Computed values

(11-24) Ru GB with C solute in interstitial void 2 by r²SCAN (on a learned potential's structure, coarse mesh) -> ΔE_seg per defect -1.26 eV
Σ17(410) Cu GB with O_Cu at the loose site by PET-MAD (a learned potential) -> ΔE_seg per defect -0.81 eV, excess volume per unit grain boundary area 0.860 Å